Calculated properties

When tetragonal LaAgAsF (P4/nmm, #129) is calculated with r2SCAN meta-GGA, the gap slope with pressure is -27.3 meV/GPa, the calculated gap slope with log volume is 2.46 eV, the calculated least direct gap slope with log volume is 2.17 eV and the hydrostatic bulk modulus is 90.4 GPa.
When Np2O2BrCl (P4mm) is calculated with r2SCAN+U, the formation energy is -3.06 eV per atom.
When hexagonal La3Y2Sn3 (P6_3/mcm, #193) is calculated with r2SCAN meta-GGA, the resistivity times mean free path along worst axis is 58.1 ×10⁻¹⁶ Ω m² and the spin polarisation of current is 14 %.
We ran r2SCAN+rVV10 on monoclinic Tl5PuSe4 (C2/m, #12) and found that its electrons per atom (filled shells, Se 4p) is 4.5 and its band centre from the valence band top (filled shells, Se 4p) is -2.30 eV.
We ran r2SCAN shifted to the HSE06 gap on GdYV2O8 (I-4m2) and found that its onset of direct absorption at 1 per μm is 4.81 eV, its calculated onset above band gap is 0.34 eV, its onset of direct absorption at 10 per μm is 5.22 eV, its direct absorption at 589 nm is 0.00 per μm and its efficiency of an ideal solar cell 0.5 μm thick by direct absorption is 0.0 %.
We ran r2SCAN meta-GGA on ZnBeSe2 (R3m) and found that its nearest neighbours (Be–Se) is 2.22 Å and its nearest neighbours (Zn–Se) is 2.40 Å.
When monoclinic BaCa3Ag2 (C2/m, #12) is calculated with r2SCAN meta-GGA, the mean Bader charge (Ba) is 1.05 e, the mean Bader charge (Ca) is 1.02 e and the mean Bader charge (Ag) is -2.05 e.
We ran r2SCAN+rVV10 on rhombohedral Y8As3Te4Se (R-3m, #166) and found that its electrons per atom (filled shells, Y 4d) is 2.1, its electrons per atom (filled shells, As 4s) is 1.5, its band centre from the Fermi level (filled shells, As 4s) is -11.53 eV, its electrons per atom (filled shells, As 4p) is 3.9, its band centre from the Fermi level (filled shells, As 4p) is -3.46 eV and its electrons per atom (filled shells, Te 5s) is 1.6.
When monoclinic Sr2PdAs2 (C2/m, #12) is calculated with r2SCAN+rVV10, the states at the Fermi level is 0.43 per eV per atom.
When rhombohedral SrTh(BO3)2 (R-3, #148) is calculated with r2SCAN meta-GGA, the calculated least direct gap with spin-orbit coupling is 5.29 eV.
We ran r2SCAN+U on NiSb2O6 (P42/mnm) and found that its mean Bader basin volume (Ni) is 8.7 Å³, its mean Bader basin volume (Sb) is 8.9 Å³ and its mean Bader basin volume (O) is 12.3 Å³.
We ran r2SCAN+U+rVV10 on K3Cr2Br9 (P63/m) and found that its mean Bader basin volume (K) is 22.8 Å³, its mean Bader basin volume (Cr) is 10.0 Å³ and its mean Bader basin volume (Br) is 36.2 Å³.
We ran r2SCAN meta-GGA on KCuTiSeS2 (P21/m) and found that its interband ε2 (0.5 eV) is 0.81, its interband ε2 (0.75 eV) is 1.1, its interband ε2 (1 eV) is 2.6, its interband ε2 (1.25 eV) is 4.4, its interband ε2 (1.5 eV) is 6.1 and its interband ε2 (2 eV) is 7.4.
When CdSe (P42/mnm) is calculated with r2SCAN+rVV10, the formation energy is -0.68 eV per atom. As measured, CdSe (α, P63mc) has a formation enthalpy of -143.1 kJ/mol (298.15 K, selected value from second and third law evaluations, vapour pressure and EMF).
We ran r2SCAN meta-GGA on rhombohedral Ca3ScRh8 (R3m, #160) and found that its colour CIELAB (L*) is 86, its colour CIELAB (a*) is 3, its colour CIELAB (b*) is 4 and its colour CIELAB (C*) is 5.
We ran r2SCAN meta-GGA on Sr2ZnIn2 (Amm2) and found that its mean Bader basin volume (Sr) is 21.6 Å³, its mean Bader basin volume (Zn) is 27.1 Å³ and its mean Bader basin volume (In) is 39.7 Å³.